Simulation summary

| formula | system | functional | remark | result |
|---|---|---|---|---|
| undercoordinated Si atom with one dangling bond and one bond each to Ge, O and Si in the vicinity of the interface of SiO$_{2}$ with strained Si$_{0.5}$Ge$_{0.5}$(001) lattice-matched to Si | 0.7 Å into the Si0.5Ge0.5 from interface 2, total charge -1, reaction: Si-H → H in one of that atom's back bonds | HISS | one path at one site in one model; a carrier stays in the bands, so the reacting atoms have another charge; the same calculation in HSE06 missed its lab check | forward activation energy 2.16 eV; back-reaction barrier, E$_{b}$,rev 0.12 eV; reaction energy ΔE$_{r}$ (E$_{FS}$ − E$_{IS}$) 2.04 eV |
| regular C-O bond near the SiO$_{2}$/4H-SiC(1$\bar{1}$00) interface | 0.4 Å into the amorphous SiO2 from interface 1, total charge 0, reaction: C-O + H2 → C-H + H-O | r2SCAN+rVV10 | one path at one site in one model; may include a change elsewhere in the stack; not checked against measurements | forward activation energy 2.39 eV; back-reaction barrier, E$_{b}$,rev 3.94 eV; reaction energy ΔE$_{r}$ (E$_{FS}$ − E$_{IS}$) -1.56 eV |
| an O vacancy near the interface of orthorhombic HfO2(100) on amorphous SiO2 | 0.3 Å into the orthorhombic HfO2 from interface 1, total charge +2, reaction: H in the O vacancy + H on a nearby anion → the vacancy + H2 | r2SCAN meta-GGA | one path at one site in one model; an end point may not be fully relaxed; the climb out of an intermediate well exceeds this barrier; more than one step, with one saddle converged; not checked against measurements | forward activation energy 0.24 eV |
| a regular Si-O bond near the interface of HfO2/SiO2 on Si(110) | 1.0 Å into the amorphous SiO2 from interface 1, the upper (110) face of Si against SiO2, total charge 0, reaction: among the atoms of Si-O + HF, a step that breaks O-H and F-H and forms O-H, Si-F, O-Hf and Si-F | HISS | one path at one site in one model; a more direct path may be much lower; an end point may not be fully relaxed; not checked against measurements | forward activation energy 0.98 eV; back-reaction barrier, E$_{b}$,rev 0.45 eV |
| SiO$_{2}$/Si$_{0.75}$Ge$_{0.25}$(110) strained to Si | Si dangling bond (backed by three Si, a centre of the Pb family) near the interface, 0.9 Å into the Si0.75Ge0.25 from interface 1, total charge -1, reaction: Si-H + H in a bond of the channel → bare Si + H2 | HSE06 hybrid DFT | one path at one site in one model; the bonds that change differ from those named; this method missed its lab check | forward activation energy 0.76 eV; back-reaction barrier, E$_{b}$,rev 0.91 eV; reaction energy ΔE$_{r}$ (E$_{FS}$ − E$_{IS}$) -0.15 eV |